First-principles data

the aqueous conversion of [In(C4H5O6)(H2O)5]²⁺ (octahedral, singlet, ligand bound by 1 carboxyl O, protonated at alcohol O ×2 and carboxyl O) to [In(C4H5O6)(H2O)6]²⁺ (capped trigonal prismatic, singlet, ligand bound by 1 carboxyl O, protonated at alcohol O ×2 and carboxyl O), balanced by liquid water; ligand, in any protonation state: L-tartrate / ωB97M-V/SMD//B3LYP-D4 with no outer waters (remark: not checked against measurements) / ΔG⦵ at 25 °C 13.3 kJ/mol
the aqueous conversion of [Y(HO2)2(H2O)5]⁺ (distorted tricapped trigonal prismatic, singlet, ligand bound by 2 O and 2 OH, protonated at coordinated O ×2) to [Y(HO2)2(H2O)6]⁺ (capped square antiprismatic, singlet, ligand bound by 2 O and 1 OH, protonated at O and coordinated O), balanced by liquid water; ligand, in any protonation state: peroxide / PBE0-D3(BJ)/SMD//B3LYP-D4 with no outer waters (remark: not checked against measurements) / ΔG⦵ at 25 °C 16.2 kJ/mol